Simulation summary

Formula; Symmetry; System; Functional; Density of states within about 0.2 eV of the Fermi energy [states/eV per atom]; ΔE vs. the undeformed cell [meV atom⁻¹]; Mean in-plane stress σ_∥ (positive = tensile) [GPa]
NbWAsP3; Cm; -1.2% biaxial strain in the (001) plane; rev-vdW-DF2; 0.400; 3.794; -3.488